According to HSE, the (100) facet of CsRbBr2F2 [I4mm] (4.2 Å thin film) has an ionization energy of 5.79 eV.
According to HSE12, the (10-10) facet of CmCl3 [P63/m] (12.7 Å thin film) has an ionization energy of 8.81 eV.
According to HISS, the (010) facet of Cd3Zn2S3Te2 [Cm] (4.2 Å thin film) has an ionization energy of 6.60 eV.
At the r²SCAN+rVV10 level, a 2D sheet of WSeTe [Pmmn] (layer number N = 1) shows an ionization energy of 5.03 eV.
According to HSE, the neutral point defect Pd_Se in a sheet of PdSeO3 (palladium(II) selenite) (supercell size: 40 atoms) (remark: doubtful) has an ionization energy of 6.18 eV.
According to LAK, a 2D sheet of HfZrPtSe6 [Cm] (N = 2 layers) has an ionization energy of 5.69 eV.
According to r²SCAN+D4, the (10-11) surface of Li6UO6 [R-3m] (15.5 Å film) has an ionization energy of 4.94 eV.
According to HSE, the (001) facet of CaMgGe [P4/nmm] (14.6 Å thin film) has an ionization energy of 2.28 eV.